Calculated properties

Crystal & Space group & Case & Theory & Remark & Result \\
\hline
wurtzite GaN & P63mc & Sn on Ga's site next to interstitial F, charge +1, spin 1/2, about C1 symmetry, nucleus: Ga with 4 N at 1.94 to 1.95 Å, 1.95 Å from the atom with the most spin & PBEsol on HSE06 geometries & - & C$_{Q}$(⁶⁹Ga) 15.0 MHz; N↑ − N↓ in the atom's Voronoi cell -0.004 electrons \\
monoclinic gallia & - & pair made of zinc substituting for gallium and nitrogen substituting for oxygen, charge +2, spin 1, on the Ga site with 4 O at a mean 1.84 Å and the O site with 3 Ga at a mean 1.91 Å, about C1 symmetry, nucleus: Ga with 5 O at 1.89 to 2.05 Å, 3.05 Å from the atom with the most spin & DD-PBE0 on HSE06 geometries & the ground state is unsure & C$_{Q}$(⁶⁹Ga) 28.3 MHz; N↑ − N↓ in the atom's Voronoi cell 0.008 electrons \\
rock-salt magnesia & - & pair made of nitrogen substituting for oxygen and gallium substituting for magnesium, charge +1, spin 1/2, about C2v symmetry, nucleus: Ga with 1 N at 1.99 Å and 5 O at 2.02 to 2.06 Å, part of the defect, 1.99 Å from the atom with the most spin & DFT-HSE06 & - & C$_{Q}$(⁶⁹Ga) -23.3 MHz; EFG asymmetry parameter η 0.08; N↑ − N↓ in the atom's Voronoi cell -0.006 electrons; l = 0 projected spin population in the atom's PAW sphere -0.006 electrons; PAW-sphere p spin population of the atom -0.008 electrons; d-orbital spin population in the atom's PAW sphere 0.002 electrons \\
InGaZnO4 & P2/m & Hf on In's site next to Li on Zn's site, Ga and Zn ordered in rows, charge +1, spin 1/2, on the In site with 6 O at a mean 2.19 Å, about C1 symmetry, nucleus: Ga with 5 O at 1.86 to 2.11 Å, 1.97 Å from the atom with the most spin, the higher in isotropic coupling's size of 2 such & DFT-HSE06 & - & C$_{Q}$(⁶⁹Ga) 22.1 MHz; EFG asymmetry parameter η 0.50; N↑ − N↓ in the atom's Voronoi cell -0.010 electrons; l = 0 projected spin population in the atom's PAW sphere -0.004 electrons; PAW-sphere p spin population of the atom -0.009 electrons; d-orbital spin population in the atom's PAW sphere -0.001 electrons \\